Simulation summary

PBEsol, with the gap widened to HSE06's gives TlSmSe₂ [R3̄m] (carriers: both) (remark: 4f levels left out) an ion-clamped dielectric constant (Eg increased to the HSE06 value) of 7.6 and a static dielectric constant with the band gap corrected to the HSE06 value of 25.7.

PBEsol, with the gap widened to HSE06's gives KMgH₃ [Pm3̄m] (carriers: holes) an ion-clamped dielectric constant (Eg increased to the HSE06 value) of 3.3 and a static dielectric constant with the band gap corrected to the HSE06 value of 9.0.

PBEsol, with the gap widened to HSE06's gives rutile GeO2 [P42/mnm] (carriers: electrons) an ion-clamped dielectric constant (Eg increased to the HSE06 value) of 3.9 and a static dielectric constant with the band gap corrected to the HSE06 value of 14.0.

PBEsol, with the gap widened to HSE06's predicts that PbI₂ [P6₃/mmc] (carriers: electrons) has an ion-clamped dielectric constant (Eg increased to the HSE06 value) of 5.4 and a static dielectric constant with the band gap corrected to the HSE06 value of 11.3.